Computed values

amorphous Hf60Al19Zr16Ti5 oxide | r2SCAN+rVV10 (remark: a learned potential made the glass) | ε∞ 4.19 | static relative permittivity 18.7
amorphous 40.8Nb₂O₅·25.4ZrO₂·33.8TeO₂ | r2SCAN+rVV10 (remark: a learned potential made the glass) | ε∞ 4.59 | static relative permittivity 26.8